Calculated properties

Calculations on Ti₂PtAgAl₂ (space group P-6m2) with PET-OMat-S (machine-learned potential) (remark: without LO-TO splitting) yield a top zone-centre optical mode of 317 1/cm. With r2SCAN, we obtain for a (11-20)-oriented surface of CoAg₃Cu₂ (space group P3m1) (5.4 Å film) a total magnetic moment per atom of 0.32 μ_B/atom.